Computed values

According to r²SCAN+rVV10, TlAlSe2 (space group C2/c) has a shear modulus μ of 9 GPa and a Young's modulus of 26 GPa.
At the DFT-r2SCAN level, Ti9PbSi2C6 (space group P-3m1) shows a shear modulus μ of 113.1 GPa and a Young's modulus of 280 GPa.
At the DFT-r2SCAN level, Fe7Ir2 (space group P-3m1) shows a net magnetic moment μ of 2.41 μB/atom.
At the DFT-r2SCAN level, the (021) surface of brookite TiO2 (space group Pbca) shows a VBM depth below vacuum of 7.66 eV. Experimentally, TiO2 (anatase, I41/amd) has an ionisation energy of 7.3 eV (valence band maximum relative to vacuum).
At the DFT-PBEsol level, VSi4C5 (space group I-4) shows a computed band gap Eg of 0.00 eV.
According to DFT-r2SCAN, Y2Cr2C3(31-1) surface (space group C2/m) has a work function Φ of 3.17 eV.
According to r²SCAN+rVV10, Li2SnTe3 (space group Cmc21) has an E_f of -0.66 eV per atom.
According to DFT-HSE06, Cs3Au3Bi2 (space group P21/m) has a computed band gap Eg of 1.57 eV.
At the DFT-r2SCAN level, Rb3Li(O2)4(211) surface (space group I4/mmm) shows a specific surface energy of 0.23 J/m^2.
According to r²SCAN+rVV10, AlCrGeSe5 (space group Pnma) has an E_f of -0.65 eV per atom.
According to r²SCAN+U+rVV10, SnMo2O6 (space group P21/c) has an atomic volume of 11.7 Å3/atom.
At the DFT-r2SCAN level, AlSnF7 (space group Cmcm) shows a net magnetic moment μ of 0.00 μB/atom.
According to r²SCAN+rVV10, NiAl2(P2S6)S2 (space group C2/m) has an E_f of -0.68 eV per atom.
At the PBEsol+DMFT at 600 K, paramagnetic level, Ba8Sc2Cr4Hf5V2As2O20 (space group P4/mmm) (double counting: following, bands: pbesol, kelvin: 600) shows a charge gap of the paramagnetic DMFT solution of 0.0 eV, a m*/m_DFT from DMFT of 2.20, a DMFT Sommerfeld coefficient per mole of formula units of 130.3 mJ/(mol K²), a largest long-time local moment (z component, paramagnetic DMFT) of 1.19 μB and a maximum instantaneous local moment along a single axis (DMFT) of 2.34 μB.
According to DFT-r2SCAN, CaCo3O6 (space group Cmcm) has an E_f of -1.74 eV per atom.
According to PBEsol+DMFT at 600 K with a fixed double counting, CoNi2 (space group Pnma) (double counting: fixed, kelvin: 600) has a magnetic-ion contribution to the states at the poorer edge of the DMFT gap (0 if there is no gap or a wide band sets it) of 0.00 %.
According to DFT-r2SCAN, Sc2ZrO5 (space group P63/mmc) has an atomic volume of 11.2 Å3/atom.
At the r²SCAN+rVV10 level, YAu4P2F (space group P1) shows a crystal density of 10.82 g/cc, a decomposition energy ΔEd (compound minus competing phases) of 147 meV per atom, a cohesive energy per atom of 4.41 eV per atom and a DOS at the Fermi level of 0.15 per eV per atom.
According to DFT-PBEsol, Co3ZnC (space group Pm-3m) has a shear modulus μ of 127 GPa and a Young's modulus of 325 GPa.
According to DFT-r2SCAN, In13P11S3(10-10) surface (space group P3) has a specific surface energy of 0.61 J/m^2.
According to DFT-r2SCAN, Y5C3P (space group P63/mmc) has a crystal density of 4.27 g/cc, a decomposition energy ΔEd (compound minus competing phases) of 227 meV per atom, a cohesive energy per atom of 5.74 eV per atom and a DOS at the Fermi level of 0.37 per eV per atom.
At the DFT-r2SCAN level, Li2IrTeSe5 (space group P-1) shows a DOS at the Fermi level of 0.18 per eV per atom.
At the DFT-r2SCAN level, the (110) surface of Ru2WO6 (space group P-421m) shows a work function Φ of 5.91 eV.
According to DFT-r2SCAN, Ca2Mg3CdNiS7 (space group R3m) has a shear modulus μ of 47 GPa and a Young's modulus of 117 GPa.